Simulation summary

ensemble Monte Carlo (on r2SCAN's valleys corrected by HSE06) run on zinc hexathiohypodiphosphate (space group C2/m, no. 12), bands: hse06, direction: fastest, kelvin: 700, field: 100, length: 50 finished: electron mobility along the field by Monte Carlo at 700 K = 52 cm²/(V s)